DFT results

formula & system & method & remark & result \\
\hline
bare TiN(100) surface & Cl atom (in Cl3Ti; bonded to Ti, and to Ti of the surface; one of 3 alike) of the adsorbed product of the step TiCl4 → TiCl3* + Cl*, adsorbed at an areal density of 0.86/nm² & r2SCAN+rVV10 & not fully relaxed in its magnetic state; the product may have lower forms & d_Cl-Ti 2.31 Å; Cl(adsorbate)-Ti(surface) bond distance 2.59 Å; Δz above the uppermost heavy atom of the adsorbate-free surface 2.5 Å \\
TiSi2(001) (Strukturbericht C54, clean surface) & Cl atom (bonded to Ti of the surface) of reacted SiH3Cl (split into SiH3 (on Si and Ti) and Cl (on Ti)), adsorbed at an areal density of 0.64/nm² & r2SCAN+rVV10 & the thin slab distorts; the surface is metastable, as it has a lower form; other products may be lower & Cl(adsorbate)-Ti(surface) bond distance 2.27 Å; Δz above the uppermost heavy atom of the adsorbate-free surface 2.4 Å \\